Compound; Symmetry; Functional; Remark; Transverse elastic wave velocity in the polycrystal [km s⁻¹]; θD^el [K]
rhombohedral Ni2Pt2Fe; R3m, rhombohedral; GGA-PBEsol; -; 2.668; 380.2
Li2CaI4; C2/m; GGA-PBEsol; -; 1.168; 118.8
monoclinic ordered Mo2As2.5P0.5; Cm, monoclinic; PET-OMat-S (machine-learned potential); -; 3.181; 407.2
monoclinic Zn2Au2SrBa2As4; C2/m, monoclinic; PET-MAD-S 1.6+D3(BJ) (machine-learned potential); -; 2.102; 238.0
orthorhombic CuBaSO; Pmmm, orthorhombic; r²SCAN; -; 1.996; 246.3
MgCdZn2TeSe3; Pm; PET-OMat-S+D3(BJ) (machine-learned potential); -; 1.909; 214.3
CsRb3Ca2H8; Amm2; MACE-MPA-0+D3(BJ) (machine-learned potential); -; 2.253; 270.7
cubic GaAlSc6O; F-43m, cubic; r²SCAN; -; 3.595; 447.1
Sr4Au4BiSb; P4/m; PET-MAD-S 1.6 (machine-learned potential); -; 1.353; 148.5
ScTiPd3Au4; Cm; PET-MAD-S 1.6 (machine-learned potential); -; 1.835; 241.2
monoclinic RhCuNb10; C2/m, monoclinic; GGA-PBEsol; -; 2.573; 337.4
TiCo3Ni5; Imm2; SevenNet-0 (machine-learned potential); -; 2.791; 417.6
HfFe4Ni; F-43m; GGA-PBEsol; -; 3.080; 442.8
monoclinic Mg5SrTe2Se4; C2, monoclinic; PET-OMAD-S+D3(BJ) (machine-learned potential); -; 2.742; 320.5
monoclinic ordered AgInTe1.5Se0.5; C2, monoclinic; GGA-PBEsol; -; 1.554; 164.9
orthorhombic NiTiHfSi2; Pmc21, orthorhombic; MACE-MPA-0 (machine-learned potential); -; 3.355; 453.8
rhombohedral TaAu3SeS3; R3m, rhombohedral; PET-OMat-S (machine-learned potential); -; 1.432; 156.8
orthorhombic GaSc2YO; Cmcm, orthorhombic; MACE-MPA-0 (machine-learned potential); -; 3.367; 422.8
tetragonal Cu10PtAg; I4/mmm, tetragonal; r²SCAN; -; 2.034; 296.1
monoclinic ordered BeZn2.5Hg1.5Te5; Pm, monoclinic; PET-OMAD-S (machine-learned potential); -; 1.732; 188.8
Co4Cu3PtNi6; P1; MACE-MPA-0 (machine-learned potential); -; 2.945; 432.7
monoclinic ordered ZnS0.25Te0.25Se0.5; Pm, monoclinic; Stillinger-Weber (force field); -; 2.594; 301.3
monoclinic AgCd3Sc8; C2/m, monoclinic; MACE-MPA-0 (machine-learned potential); -; 2.380; 276.8
tetragonal Cu2PdCo5O2; I4/mmm, tetragonal; SevenNet-0 (machine-learned potential); doubtful: it relaxed to a cell whose proportions differ from the given one's by over 8%; 4.020; 627.9